Calculated properties

copper antimony disulfide (C2/c), (001)-oriented surface, 5.3 Å slab by GGA-PBEsol -> ionization energy 4.7 eV [expt.: CuSbS2 (phase not stated): ionisation energy = 4.98 eV (surface cleaned in vacuo, thermally treated, XPS)]